First-principles data

- hydroxylated hexagonal La₂O₃(0001) (10.0 OH nm⁻²), reaction O-H* + AlEt3 → O-AlEt2* + C2H6 (first ligand exchange), 1.20 nm² cell: HSE06-D3(BJ)//r²SCAN+rVV10 (remark: r2SCAN+rVV10 missed its lab check on barriers) forward reaction barrier from the adsorbed state 0.59 eV, relative energy of the transition state (zero = separated reactants) -2.06 eV, reverse activation energy from the adsorbed products 1.87 eV